DFT results

Task: estimate the r²SCAN+rVV10 shifted to the HSE06 gap result for monoclinic Cs2PbS2 [P21/c].
Answer: refractive index nb at 589 nm 2.25, refractive index n in the crystallographic c direction at λ = 589 nm 2.28 and index of refraction for 589 nm light polarized perpendicular to the bc-plane 2.41

Task: estimate the r²SCAN+rVV10 result for triclinic WNCl3 (tungsten(VI) nitride chloride) [P-1].
Answer: calculated energy gap 2.06 eV

Task: estimate the r2SCAN result for rhombohedral AlCuRu2Sc4 [R-3m].
Answer: electric field gradient Vzz at Cu 0.50 ×10²¹ V/m², (Vxx − Vyy)/Vzz at the Cu site 0.00, magnitude of CQ(Cu) 2.64 MHz, highest NQR transition frequency for Cu 1.32 MHz, electric field gradient Vzz at Al -0.21 ×10²¹ V/m² and (Vxx − Vyy)/Vzz at the Al site 0.00

Task: estimate the r2SCAN result for cubic Ba4F19Mg6 [I23].
Answer: Ba 5d projected DOS at the Fermi level (states/eV per Ba atom) 0.33 and F 2p projected DOS at the Fermi level (states/eV per F atom) 0.009

Q: What does r2SCAN give for monoclinic AsP3S2Sc6 [C2/m]?
A: The modulus of rigidity is 71.0 GPa, the elastic modulus is 173 GPa, the Poisson coefficient is 0.22, the theoretical density is 3.70 g/cm^3, the bulk modulus is 101 GPa and the universal anisotropic index is 0.30.

Task: estimate the r2SCAN result for NaTl3Be2F8 [P-3m1].
Answer: electron effective mass 0.52 mₑ

Q: What does r²SCAN+rVV10 give for NaLiHfCl6 [P-31c]?
A: The formation energy from the elements is -2.19 eV atom⁻¹.

Q: What does r²SCAN+rVV10 give for monoclinic GeKS4Sc [P21/m]?
A: The electron effective mass is 1.10 mₑ.

Task: estimate the r2SCAN result for tetragonal CaCuGe2Pd [I-4m2] (remark: metallic, and in good metals electrons carry most of the heat).
Answer: electronic part of the thermal conductivity at room temperature derived from the electrical resistivity via the W–F law 38 W/m-K, Pugh's ductility index (B/G) 2.60, longitudinal sound velocity 4.62 km s⁻¹, shear wave velocity 2.33 km s⁻¹, mean sound velocity vm 2.61 km s⁻¹, Debye temperature 296 K and glass limit of κ_lat 0.75 W/m-K

Task: estimate the r2SCAN result for Ag3Au8In [P2/m].
Answer: 4d-projected electron count per Ag site in the occupied bands 9.9, centre of gravity of the occupied Ag 4d states with respect to the Fermi energy -4.69 eV, 5d-projected electron count per Au site in the occupied bands 9.8, centre of gravity of the occupied Au 5d states with respect to the Fermi energy -4.43 eV, 5s-projected electron count per In site in the occupied bands 1.4 and centre of gravity of the occupied In 5s states with respect to the Fermi energy -6.22 eV

Q: What does r2SCAN give for tetragonal Cr4Ir5Zn [P4/mmm]?
A: The maximum integrated spin magnetization within an atomic sphere is 2.63 Bohr magnetons.

Q: What does r²SCAN+U give for orthorhombic Cl7Cs2Pu2 [Cmmm]?
A: The centre of gravity of the occupied Cl 3p states with respect to the Fermi energy is -4.98 eV.

Task: estimate the r2SCAN result for Ba3Ag2Zn3 [Cmcm].
Answer: real part of the dielectric function at 633 nm -10 and ε2 at 633 nm 9.6

Q: What does r²SCAN+rVV10 give for trigonal Br8Cs3Li2Sc [P-3m1]?
A: The magnitude of CQ(Sc) is 2.68 MHz and the highest NQR transition frequency for Sc is 0.575 MHz.

Task: estimate the r²SCAN+rVV10 result for monoclinic C10H14N8O4S2 [P21/c].
Answer: NN H–N separation 1.02 Å, NN H–O separation 1.05 Å, NN C–H separation 1.09 Å, NN C–O separation 1.22 Å, NN C–N separation 1.31 Å and NN C–S separation 1.74 Å

Task: estimate the r2SCAN result for monoclinic Li2MgO4Rh [P2/m].
Answer: hyperbolic bandwidth 0.24 eV and ⟨ε2^inter⟩ (800–2500 nm) 1.4